Computed values

Calculations on HfSi2O6 [C2] with AM05 yield a cell volume per atom of 14.8 Å3/atom. With DFT-PBE, we obtain for LiAlPBr [P63mc] an average DOS within approximately ±0.2 eV of the Fermi level of 0.281 states/eV per atom. Calculations on RuNbO4 [I-4m2] with hybrid DFT (HSE06) yield a largest atomic spin magnetic moment of 0.646 Bohr magnetons. With hybrid DFT (HSE06), we obtain for a two-dimensional crystal of ZnCdP2S6 (biaxially strained in plane by +2%) a calculated band gap of 2.97 eV.